First-principles data

* 3C-SiC (F-43m), B on C's site next to B on Si's site, 3C polytype, charge -1, spin 1/2, about C3v symmetry, nucleus: Si with 3 C at 1.89 to 1.92 Å and 1 B at 1.93 Å, 1.93 Å from the atom with the most spin, mean of 3 alike: PBEsol on HSE06 geometries (remark: the isotropic part lacks core polarization) ²⁹Si isotropic hyperfine coupling constant 8.62 MHz, axial spin-dipolar term b of the ²⁹Si A-tensor (A∥ = a_iso + 2b) -1.11 MHz
* diamond cubic elemental silicon (Fd-3m), complex formed by an interstitial Co atom and a substitutional Zn dopant, charge 0, spin 1/2, about Cs symmetry, nucleus: Si with 3 Si at 2.33 to 2.37 Å, 1 Zn at 2.44 Å and 1 Co at 2.64 Å, 2.64 Å from the atom with the most spin, mean of 2 alike: HSE06 (remark: the ground state is unsure; may be spin-contaminated; the isotropic part lacks core polarization) ²⁹Si isotropic hyperfine coupling constant -16.8 MHz, axial spin-dipolar term b of the ²⁹Si A-tensor (A∥ = a_iso + 2b) 4.92 MHz